r2SCAN0 gives Pb2MgSn3Se6 [C2/m] a computed smallest direct gap of 1.603 eV.

PET-OMat-S (machine-learned potential) gives Rh2PtCoAl4 [R-3m] a formation energy of -0.90 eV/atom.

r2SCAN+SOC gives HfZr3Au2 [P4mm] a formation energy of -0.49 eV/atom.

PBEsol predicts that MgSc2SiO6 [R3] has a bulk modulus of 167 GPa.

PET-MAD-S 1.6 (machine-learned potential) gives Pb3MgSe2Te2 [R3m] (on the lattice of Pb3CdSe2Te2) (remark: without LO-TO splitting) a highest zone-center phonon of 215 cm-1.

PET-OMat-S (machine-learned potential) gives LaBi4AgS8 [R3m] (on the lattice of LaIn4AgS8) a lowest optical phonon at the zone centre (negative if imaginary) of -34.11 cm⁻¹.

PBEsol on HSE06 bands + SOC predicts that aluminum sulfide [Imm2] has an electron mobility at 300 K (mean over directions) of 108.5 cm²/(V s) and a hole mobility at 300 K (mean over directions) of 11.85 cm²/(V s).

r2SCAN predicts that Ta3NbC2N2 [Pmm2] has a volume of 11.1 Å³/atom.

Measurements on unstrained TiO2 (anatase, I41/amd) find a smallest direct gap of 3.5 eV. HSE06 gives ramsdellite TiO2 [Pnma] (+1.2% biaxial strain in the (100) plane) a computed smallest direct gap of 4.221 eV, an energy relative to the unstrained cell of 2.448 meV/atom and a mean in-plane stress, positive in tension of 2.846 GPa.

LDA predicts that CaSnTe2 [P4/mmm] (remark: without LO-TO splitting) has a highest zone-center phonon of 180 cm-1.

HSE06 predicts that MgZrIrCo [F-43m] (remark: without LO-TO splitting) has a highest zone-center phonon of 318 cm-1.

TASK predicts that BaNiZnBr6 [P312] has a magnetic moment of 0.22 μB/atom.

PBEsol predicts that BaB2SiTe6 [P1] (on the lattice of BaB2SiSe6) (remark: without LO-TO splitting) has a highest zone-center phonon of 641 cm-1.

HSE06 gives Ba3OTe2 [P-3m1] a density of 5.466 g/cm³, a mean distance to the nearest neighbour of 3.200 Å, a lattice constant a of 4.549 Å, a lattice constant c of 11.58 Å and a mean distance from the Te site to its 6 nearest neighbours of 3.420 Å.

PET-OMat-S (machine-learned potential) predicts that Ca2Bi2O7 [P-1] has a lowest optical phonon at the zone centre (negative if imaginary) of 40.12 cm⁻¹.

r2SCAN gives Li2ScGaS4 [I-4] (remark: doubtful) a hole mass (harmonic mean over directions) of 1.840 m_e.

r2SCAN predicts that Ba2LaNbO6 [I4/m] has a formation energy of -3.30 eV/atom.

PBEsol gives In4PAs3 [I-42m] an elastic constant C44 of 37.20 GPa, a Poisson's ratio (Hill average) of 0.294, a Vickers hardness (empirical estimate) of 4.200 GPa, a longitudinal speed of sound in a polycrystal of 4.202 km/s, a transverse speed of sound in a polycrystal of 2.271 km/s and an elastic Debye temperature of 249.9 K.

r2SCAN gives Zr2Nb2CN3 [Cmmm] a lattice constant a of 6.423 Å, a lattice constant b of 9.074 Å, a lattice constant c of 3.198 Å, a density of 7.525 g/cm³ and a mean distance to the nearest neighbour of 2.210 Å.

r2SCAN gives In2AlGaS6 [P1] an elastic Debye temperature of 258.7 K.

PBEsol gives Ni4Ag [R-3m] (remark: without LO-TO splitting) a highest zone-center phonon of 295 cm-1.

evGW@r2SCAN predicts that K3InBr4 [I4/mmm] (+1.2% biaxial strain in the (001) plane) has a computed band gap of 4.86 eV.

PBEsol predicts that BaSrCuGe [R3m] has a lowest optical phonon at the zone centre (negative if imaginary) of 64.79 cm⁻¹, a resistivity from phonons at 300 K (in the basal plane) of 64.10 μΩ cm, a resistivity from phonons at 300 K (along c) of 183.2 μΩ cm, an electron-phonon coupling constant λ of 0.412 and an electrons' mean free path at 300 K of 3.854 nm.

r2SCAN gives CuPS3 [P4_2/mnm] (at 4 GPa) a lowest optical phonon at the zone centre (negative if imaginary) of 46.80 cm⁻¹, a mean electronic relative permittivity of 7.204 and a long-wavelength refractive index (mean over directions) of 2.684.

PBEsol gives ScIrGa2 [Cmcm] (-3% uniaxial strain along [010]) a lowest optical phonon at the zone centre (negative if imaginary) of 74.16 cm⁻¹.

r2SCAN gives BaMg2SeS2 [Immm] (-3% uniaxial strain along [001]) a volume of 23.8 Å³/atom.

PET-OMat-S (machine-learned potential) predicts that Hf2GaN [R-3m] has a lowest optical phonon at the zone centre (negative if imaginary) of 99.63 cm⁻¹.

r2SCAN gives ZnAu2Al [Cm] a mean distance from the Zn site to its 13 nearest neighbours of 2.904 Å.

r2SCAN gives Ga2At3 [I41/amd] (+0.75% biaxial strain in the (110) plane) a lattice constant a of 6.691 Å, a lattice constant c of 17.05 Å, a density of 6.697 g/cm³, a mean distance to the nearest neighbour of 3.368 Å, a shortest distance from At to its first shell of neighbours of 3.345 Å and a longest distance from At to its first shell of neighbours of 3.484 Å.

HSE06 gives Nb3V3C2N4 [P3m1] a formation energy of -0.88 eV/atom.

HSE06 predicts that Sc2Co3Ga [R-3m] (at 5 GPa) has a computed band gap of 0.00 eV.

WC predicts that epsilon-Ti2N [P42/mnm] has a density of states within about 0.2 eV of the Fermi level of 0.499 states/eV per atom.